- Hf on Mo's site beside O on S's site in free-standing monolayer 2H-MoS2: rev-vdW-DF2 (remark: not checked against measurements) pairing energy (neutral pair from neutral constituents, positive = bound) 0.59 eV
- CuAu-I ordered In0.5Ga0.5As, Sn_In–V_Ga complex, chemically ordered alloy, most stable configuration at every charge state: HSE06 (remark: not checked against measurements) (-1/-2) double acceptor level above the valence band 0.34 eV, dε(-1/-2)/dP, referenced to the VBM -15 meV/GPa, pressure coefficient of the (-1/-2) transition level relative to the conduction band, as depth below the CBM 118 meV/GPa
- Pt at the Σ9 (221)[1-10] symmetric tilt grain boundary in bcc Mo, one solute atom per 0.89 nm²: r2SCAN (remark: this method missed its lab check) segregation energy at the preferred site with respect to the substitutional position in bulk Mo (negative = exothermic) -1.74 eV
- hydroxylated hexagonal La2O3(0001) surface with 10.0 OH/nm², reaction OH* + H2S → SH* + H2O (surface group's replacement), cell cross-section 1.20 nm² parallel to the surface: r²SCAN+rVV10 (remark: the product isn't quite the equation's) new La-S bond length in the product 3.09 angstrom
- Si–Cl bond scission by OH⁻(aq) in the Si(SiH3)3–Cl cluster representing a halogen-etched Si surface, cluster-continuum, 1 added explicit waters, etchant at 1 M, direct pathway without adduct intermediate: ωB97M-V/SMD//B3LYP-D4 (remark: this method missed its lab check; with so few waters the separated reactants lie too high, so the etchant seems too reactive) G(reactant complex) − G(separated reactants) at 25 °C 28.1 kJ mol⁻¹, product-complex free energy at 25 °C, referenced to the free reactants -103.2 kJ mol⁻¹
- the gas-phase protolysis Rh(CH2CHCHCH2)Cp + CH3OH → Rh(CH2CHCHCH2)(CH3O) + CpH: ωB97M-V//ωB97X-D3(BJ) (remark: this method missed its lab check on activation energies; the saddle lies below the separated products) enthalpy of the singlet transition state relative to the separated reactants at 298 K 134.7 kJ mol⁻¹
- shorted capacitor of wurtzite Al0.67Sc0.33N (0001) on Pt(111) and under Zr-ended ZrN(111), 8 cation planes thick, ordered alloy with zigzag chains of the rarer cation, fcc Pt and rock-salt ZrN strained to fit the film, abrupt single-domain model, polarized away from the top interface, at the interface that the polarization points away from: r²SCAN+rVV10 (remark: not checked against measurements) number of contacts from film Al to electrode Zr, normalized by interface area 21.7 per nm², d_min(Al_film–Zr_electrode) 3.26 angstrom, mean separation of film Al and electrode Zr atoms in contact across the interface 3.28 angstrom
- alpha-quartz SiO2 (P3221), Hf on Si's site next to interstitial F, net spin 0 μB at charge +1 and 1 μB at charge 0, in a metastable form at charge +1: HSE06 (remark: the same atoms are lower as another defect; such energies were too low in their lab check) vertical photoluminescence energy for electron capture at charge +1 2.84 eV, vertical photoionization energy for hole emission from charge state +1 4.98 eV
- V_O near the orthorhombic Hf0.5Zr0.5O2(100)/amorphous SiO2 interface, 3.0 Å into the orthorhombic Hf0.5Zr0.5O2 from interface 1, total charge +2, reaction: H in the O vacancy + H on a nearby anion → the vacancy + H2: HSE06 (remark: one path at one site in one model; the reactants have a lower arrangement; not checked against measurements) forward activation energy 0.59 eV, total-energy change from initial to final state 0.24 eV
- P at the coincidence interface of Mo(110) with two sheets of graphene, one solute atom per 1.12 nm², matched at 16:22 surface cells, rotated by 6.2°, graphene strained by -0.1% and -2.6%: r²SCAN+rVV10 (remark: the same calculation in r2SCAN missed its lab check; an idealized interface, with no sites tried inside the graphene) Rice-Wang change in cleavage work per impurity atom (negative when embrittling), impurity left on the Mo side of the cleaved interface -0.53 eV, work of separation with solute minus that without, per area (solute on the Mo side of the fracture) -0.08 J/m^2
- fourth transition state in the aqueous cleavage of the Si-N bond of SiF3-NHSi(CH3)3 (a cluster model of SiCN) by acid hydrolysis with H3O⁺, 3 further explicit waters, etchant at 1 mol/L, associative path; at this point: Si-N breaks and H transfer: ωB97M-V/SMD//B3LYP-D4 Wiberg bond order between the central Si and the leaving N 0.09, IAO-derived charge of the silicon center 2.11 e, leaving N atom charge (IAO) -1.01 e
- amorphous In-Ga-Zn oxide (In:Ga:Zn = 4:1:1), O atom (bonded to 4 In; 3.89 Å from the defect) at an O vacancy (charge +2; the missing O was bonded to 3 In; nearest metals In at 2.3 Å, In at 2.4 Å, In at 2.8 Å, In at 3.6 Å and In at 3.6 Å): HSE06 on r²SCAN geometries (remark: such values missed their lab check; a learned potential made the glass; includes a lasting rearrangement of the glass) oxygen-17 quadrupolar coupling C_Q 4.53 MHz
- molybdenum disilicide (I4/mmm, No. 139), bismuth diffusing by the vacancy mechanism, substitutional on the Si site, paired with V_Si: PBEsol on r²SCAN geometries (remark: not checked against measurements; activation energies built on it missed their lab check) migration barrier within the (001) plane 1.06 eV, upper limit on the migration energy for diffusion in all three dimensions 1.98 eV, highest saddle-point energy for solute jumps, relative to the most stable solute–vacancy pair 0.44 eV
- bare (110)-oriented tungsten surface, C atom (bonded to H and 2 C, and to 2 W of the surface; one of 3 alike) of intact adsorbed (benzene)(1,3-cyclohexadiene)ruthenium, surface coverage 0.88 nm⁻²: PBEsol ΔSCF on r²SCAN+rVV10 geometries (remark: its lab check passed, but had no case like this; partly dissociated, with a bond stretched by over 18%) BE(C 1s) relative to the Fermi edge with single-line experimental calibration 284.46 eV
- HCHO* → HCO* + H* on Ir(100): r²SCAN+rVV10//rev-vdW-DF2 (remark: the same calculation in rev-vdW-DF2 missed its lab check) transition-state energy relative to the adsorbed reactant 0.00 eV, apparent activation energy relative to the gas-phase reactant -1.83 eV
- rhenium (P63/mmc, No. 194), calcium diffusing by the vacancy mechanism, substitutional on the Re site, paired with V_Re: optB86b-vdW on r²SCAN geometries (remark: not checked against measurements) 3D migration barrier 1.86 eV, highest saddle-point energy for solute jumps, relative to the most stable solute–vacancy pair 0.02 eV
- diamond cubic Si (Fd-3m), Te on Si's site next to interstitial O, charge +1, spin 1/2, about Cs symmetry, nucleus: Si with 4 Si at 2.35 to 2.36 Å, 5.75 Å from the atom with the most spin, mean of 2 alike, the lower in isotropic coupling's size of 2 such: DD-PBE0 on HSE06 geometries (remark: probably depends on the cell's size; the isotropic part lacks core polarization) ²⁹Si a_iso -18.4 MHz, anisotropic ²⁹Si hyperfine constant b (A∥ = a + 2b) -0.51 MHz
- amorphous In-Ga-Zn oxide (In:Ga:Zn = 2:1:2), In atom (bonded to 5 O at 2.06 to 2.23 Å), defect-free, quenched sample 5: r²SCAN with semicore states (remark: such values missed their lab check, which had only other elements; a learned potential made the glass) ¹¹⁵In C_Q 305 MHz
- otherwise pristine GaP(110) surface, reaction H2(g) + CH3* → H* + CH4(g) (exchange with a surface group; the molecule's H atom bonds to the surface group's C atom, and the rest of the molecule stays on the surface) at a surface Ga atom, with H bonded to a neighboring P, cell area 1.25 nm²: r²SCAN+rVV10 (remark: charges from the smooth valence density) Bader partial charge q of the Ga reaction center in the transition state 0.96 e, Bader partial charge q of the C reaction center in the transition state -0.49 e
- a-TiSi2O6, reaction Si-O + H2O → Si-OH + H-O of one molecule with one Si-O bond, at one 1.61 Å bond chosen for a low-energy saddle point, where the Si under attack has 4 O neighbours and the leaving O has 1 Si and 2 Ti, its other bonds lying at 111° and 138° to this one: PBE0-D3(BJ) on r²SCAN+rVV10 geometries (remark: a learned potential made the glass; the attacked bond doesn't fully break) calculated Γ-point band gap of the cell at the transition state 5.76 eV, calculated product-state energy gap of the cell at the Gamma point 5.70 eV
- a-GaZnO (Ga:Zn = 5:1), Ga atom (bonded to 4 O at 1.81 to 1.90 Å) (the lower in coupling of 2 such), non-defective cell, melt-quench realization 7: LAK on r²SCAN geometries (remark: such values missed their lab check; a learned potential made the glass) ⁷¹Ga C_Q -17.0 MHz
- formerly bare NbN(100) after exchanging 2.6 N per nm² for F at 3 F per N, simulation cell with a 0.78 nm² cross-section parallel to the surface: r²SCAN+rVV10 (remark: from a provisional projection) average ICOHP of the F-Nb bonds for added F coordinated to 1 Nb -6.60 eV, ICOBI bond index of the F–Nb bonds, averaged over added F with Nb coordination number 1 0.82
- MgAl2O4 spinel (Fd-3m), interstitial Ag, in the growth that favours it most, with chemical potentials relative to the elements of 0 eV for Ag: r²SCAN with HSE06 band edges (remark: a lower state may be missing; the defect may not keep this charge in a larger cell; an unsure finite-size correction; not checked against measurements) defect formation energy at the valence band maximum (q = +5) 0.58 eV
- reactant adduct in the vapor-phase protolysis step MoF5 + H2O2 → Mo(OOH)F4 + HF, doublet state: r²SCAN-D4//ωB97X-D3(BJ) (remark: not checked against measurements) ΔH(298 K) relative to separated reactants -83.8 kJ mol⁻¹